Simulation summary

r²SCAN+D3(BJ) gives Bi4In4Se8TeS3 in Pm an electron effective mass m* of 0.16 mₑ.
DFT (PBEsol) predicts that Ni2SiO4 in Fd-3m (+2% biaxial strain in the (001) plane) (remark: doubtful) has an electron effective mass m* of 1.02 mₑ.
DFT (r2SCAN) predicts that MgC2 (magnesium acetylide) in P4_2/mnm, #136 (biaxially strained by +1.5% in the (100) plane) has an electron effective mass m* of 0.43 mₑ.
EV93 predicts that C18H8B2N4O4 in P-1, #2 (at a pressure of 1 GPa) (remark: doubtful) has an electron effective mass m* of 2.57 mₑ.
non-SCC DFTB+LJ (tight binding) predicts that C22H18B2 in P21/c (at 2 GPa) has an electron effective mass m* of 8.09 mₑ.
HSE06+D3(BJ) gives C20H10N4O2 in P-1 an electron effective mass m* of 1.97 mₑ.
mTASK gives Mg2SiO4 in C2/m an electron effective mass m* of 0.40 mₑ.
revTPSS gives AlGaCu2O4 in P-3m1, #164 (+1.6% biaxial strain parallel to (0001), zero out-of-plane strain) an electron effective mass m* of 0.52 mₑ.
LDA+U predicts that NiSrCl6 in R-3, #148 has an electron effective mass m* of 1.60 mₑ.
DFT (r2SCAN) gives InCsS2 in R-3m, #166 (in the unit cell of CsScS2) an electron effective mass m* of 0.39 mₑ.
hybrid DFT (HSE06) predicts that wolframite-type gallium tantalate (biaxially strained by +1% in the (010) plane) has an electron effective mass m* of 0.85 mₑ.
DFT (r2SCAN) gives In7Te10 in R32 (at 6 GPa) an electron effective mass m* of 0.35 mₑ.
LAK gives AlIn2N3 in P3m1, #156 (+1.5% uniaxial deformation along [0001]) an electron effective mass m* of 0.13 mₑ.
DFT (PBEsol) gives wolframite indium tantalate (biaxially strained by +1% in the (001) plane) an electron effective mass m* of 1.00 mₑ.
mBEEF gives GaY6ScN8 in P3m1, #156 an electron effective mass m* of 0.61 mₑ.
SOGGA gives Ag2AsOF5 in Imm2, #44 an electron effective mass m* of 0.53 mₑ.
hybrid DFT (HSE06) predicts that BiInLiCs in R3m, #160 has an electron effective mass m* of 0.23 mₑ.
HSE06+D3(BJ) gives C24H16F4I2N2 in P-1, #2 (remark: doubtful) an electron effective mass m* of 5.27 mₑ.
rVV10 predicts that C2H12Ga2N2 in P2_1/c, #14 has an electron effective mass m* of 1.01 mₑ.
rev-vdW-DF2 gives Sr2Ba2NaB3N6 in Fmmm, #69 (in the unit cell of NaSr2Pb2B3N6) an electron effective mass m* of 0.37 mₑ.
r²SCAN+D3(BJ) gives C14H8N2 in P21 (at 3 GPa) (remark: doubtful: this method may have relaxed the cell to another structure than the given one) an electron effective mass m* of 2.03 mₑ.
TM gives CdGeO3 (cadmium metagermanate) in R-3c, #167 an electron effective mass m* of 0.19 mₑ.
r²SCAN+D3(BJ) predicts that Sc2Si4O11 in P-1, #2 has an electron effective mass m* of 1.61 mₑ.
SCAN gives SrGeF6 (strontium hexafluorogermanate) in R-3m, #166 an electron effective mass m* of 0.60 mₑ.